Simulation summary

- rearranged, initially bare β-Ga$_{2}$O$_{3}$(010) with 2.9 O/nm² each replaced by 2 F, surface area of 1.37 nm² per cell: r2SCAN+rVV10 (remark: a rebuilt layer, which a real surface needn't reach; from a provisional projection) ICOHP(F-Ga), mean for added F bonded to 2 Ga -4.49 eV, average F–Ga ICOBI of added F atoms coordinated to 2 Ga 0.38
- GaN(10$\bar{1}$0) surface carrying 2.0 adsorbed fluorine atoms per nm², with no adsorbates beforehand, surface area of 0.99 nm² per cell: r2SCAN+rVV10 (remark: from a provisional projection) ICOHP(F-Ga), mean for added F bonded to 1 Ga -7.26 eV, average F–Ga ICOBI of added F atoms coordinated to 1 Ga 0.68
- rearranged OH-bearing amorphous InGaZnO$_{4}$ surface at an adsorbed HF coverage of 3.4 nm⁻², surface area of 1.16 nm² per cell: r2SCAN+rVV10 (remark: a rebuilt layer, which a real surface needn't reach; from a provisional projection; one patch of a glass that a learned potential made) ICOHP(F-Ga), mean for added F bonded to 1 Ga -5.90 eV, average F–Ga ICOBI of added F atoms coordinated to 1 Ga 0.52